Task: estimate the r2SCAN+rVV10 result for (Ca, Ta) co-doped layered hexagonal GaN with 16.7% Ca and 8.33% Ta on the cation sites, layers held flat (zero external stress, random alloy modelled by one Ga36Ca8Ta4N48 SQS).
Answer: effective coordination number (ECN) of Ga 3.8, average bond distance of Ga to its bonded neighbors 1.984 Å, effective coordination number (ECN) of Ca 4.8, average bond distance of Ca to its bonded neighbors 2.277 Å, effective coordination number (ECN) of Ta 4.2 and average bond distance of Ta to its bonded neighbors 2.000 Å

Task: estimate the HISS result for S substituting for C in 4H-silicon carbide (C_h site, net magnetic moment 0 μB when the charge is +2 and 1 μB when it is +1) (remark: from an extrapolated curve; such values missed their lab check).
Answer: Franck–Condon relaxation energy in charge state +1 after a vertical transition from charge state +2 0.54 eV and Huang–Rhys factor in charge state +1, starting from the geometry of charge state +2 10

Task: estimate the r2SCAN+rVV10 result for an N atom (in C6H18HfN3; bonded to 2 C and Hf, and to Mo of the surface) of reacted Hf(NMe2)4 (split into C6H18HfN3 (on Mo and O) and C2H6N (on Mo)) on half-monolayer (2×1) phase of O in triply coordinated sites on Mo(110) (θ = 0.89 nm⁻²) (remark: other products may be lower).
Answer: smallest bond length d(N–C) 1.47 Å, longest N-C bond distance 1.48 Å, N-Hf bond distance 2.17 Å, N–Mo bond length to the surface 2.41 Å and vertical distance above the highest heavy atom of the adsorbate-free surface 1.4 Å

Q: What does r2SCAN give for an In atom (bonded to 4 O; to 6 O without the defect; 2.73 Å from the defect) at interstitial H (charge +1; as a hydroxyl; nearest metals In at 2.6 Å, In at 2.6 Å, In at 2.7 Å, In at 2.8 Å and In at 2.8 Å) in amorphous In-Zn oxide (In:Zn = 1:1) (remark: not checked against measurements; a learned potential made the glass; includes a lasting rearrangement of the glass; without the cell's charged background, about 0.2 eV higher per unit of positive charge; with the core hole its sign may differ)?
A: The In 1s binding energy shift in the initial-state approximation, relative to the In mean in the pristine film is 0.45 eV and the initial-state In 1s core-level binding energy shift relative to the same atom in the defect-free structure is -0.23 eV.

Q: What does RPBE give for the Ru monomer on W(110) with a quarter of the first-layer atoms replaced by Mn (remark: the same calculation in r2SCAN+rVV10 missed its lab check on metal adatoms; the added element's arrangement is assumed)?
A: The atomic adsorption energy with respect to the isolated atom (negative means binding) is -6.145 eV.

Q: What does r2SCAN-D4//ωB97X-D3(BJ) give for the gas-phase dissociative ionization e⁻ + GaHMeCl → GaHCl + CH3⁺ + 2 e⁻ (remark: not checked against measurements)?
A: The thermochemical onset at 0 K is 13.10 eV.

Task: estimate the a collision-limit estimate on PBE0-D3(BJ) result for the gas-phase reaction SnMe2(NMe2)2 → SnMe(NMe2)2 + Me (remark: not checked against measurements).
Answer: upper bound on log10(k∞/s⁻¹) at 200 °C -10.1, upper bound on log10(k∞/s⁻¹) at 300 °C -5.1 and upper bound on log10(k∞/s⁻¹) at 400 °C -1.6

Q: What does HSE06 on r2SCAN geometries give for an O atom (of a hydroxyl; neighbours Ga at 1.90 Å (which has 4 O), In at 2.26 Å (5 O); H at 0.975 Å; 0.97 Å from the defect) at interstitial H (charge -1; as a hydroxyl; nearest metals Ga at 2.3 Å, Ga at 2.8 Å, In at 2.9 Å, Zn at 2.9 Å and In at 3.3 Å) in amorphous multicomponent oxide with In, Ga and Zn cations in a mole ratio of 2:2:1 (remark: such values missed their lab check; a learned potential made the glass; metals trap two of the electrons, and in HSE06 such forms are almost never as stable as charge +1; includes a lasting rearrangement of the glass)?
A: The ¹⁷O quadrupolar coupling constant C_Q is 7.29 MHz and the asymmetry η_Q of the quadrupole coupling tensor is 0.68.

Q: What does harmonic transition-state theory on r2SCAN+rVV10//rev-vdW-DF2 give for Al(C2H5)3_ad → Al(C2H5)2_ad + C2H5_ad on CuAl2(001) (θ phase, Al-terminated, 6.2 preadsorbed C2H5/nm²) (1.46 nm² surface supercell) (remark: the same calculation in rev-vdW-DF2 missed its lab check on clean surfaces' barriers; the surface itself rearranges; the layer rearranges into a higher form than its reference, and a lower one may exist; may be too fast, as any rise to the separated fragments isn't counted)?
A: The log10 k_fwd (s⁻¹) at 200 °C is -10.5, the log10 k_fwd (s⁻¹) at 300 °C is -7.2, the log10 k_fwd (s⁻¹) at 400 °C is -4.9 and the log10(s_r) at 300 °C, with s_r the reactive sticking coefficient without blocking by the layer is -19.4.

Q: What does r2SCAN+rVV10 give for a free-standing (111) film of 5 cation layers cut from polar orthorhombic (Pca21) ZrO2 (polar axis c, with 6 H2O taken up on each face per 46 Å² cell) (remark: this method missed its lab check; includes the effect of the field from its faces' net charge)?
A: The mean H2O uptake energy per molecule, relative to the adsorbate-free film (negative if downhill) is -1.089 eV.

Q: What does r2SCAN give for interstitial Cr in diamond-cubic Ge (space group Fd-3m) (in the lowest form on its migration path) (remark: this method missed its lab check)?
A: The triply degenerate eigenvalue of the elastic dipole tensor (q = +1, E_F = E_v, > 0 for dilatation of the crystal) is 6.1 eV.

Q: What does HSE06 on r2SCAN geometries (VASP) give for Ti substituting for Ga at an intrinsic stacking fault (ISF) on (111) in GaP (gallium(III) phosphide) (space group F-43m) (q = +1) (remark: not checked against measurements; uncertain by about 0.005 eV from the potential step across the fault)?
A: The dopant segregation energy at the site closest to the fault plane, taken from the side of the polar fault with the lower dopant energy, negative values meaning segregation is favored is -0.071 eV.

Task: estimate the RPBE//rev-vdW-DF2 result for CN surface species on a Mo3Si(110) slab with silicon termination (remark: the same calculation in rev-vdW-DF2 missed its lab check).
Answer: ΔE_form with CH4, NH3 and H2 gases as the energy reference 3.09 eV

Task: estimate the optB88-vdW//rev-vdW-DF2 result for C2H4* → CH2CH* + H* on Rh(111) precovered with 6.0 CH3C/nm² (1.01 nm² surface supercell) (remark: the same calculation in rev-vdW-DF2 missed its lab check on clean surfaces' barriers).
Answer: E_a from the adsorbed reactant 0.71 eV, reverse E_a relative to isolated adsorbed products 0.69 eV and ΔE_TS relative to the clean surface (gas-phase reference for both) 0.48 eV

Task: estimate the PBEsol on r2SCAN geometries result for Ni migration by the vacancy mechanism in Al3Sc (space group Pm-3m) (on Al's site, paired with a vacancy of Al) (remark: the same calculation in r2SCAN missed its lab check).
Answer: E_a for diffusion at constant c_v 1.35 eV

Q: What does RPBE//rev-vdW-DF2 give for the surface reaction BHN(C(CH3)(NCH3))(CH3)(ads) → Me-amd(ads) + BH(ads) on Ru(10-15) (Me-amd: N,N'-dimethylacetamidinate) (remark: a bond is so stretched that an adsorbate may be little more than its pieces; the barrier may be far too high, as the path may not begin at the reactant's lowest pose)?
A: The E_a from the adsorbed reactant is 0.68 eV.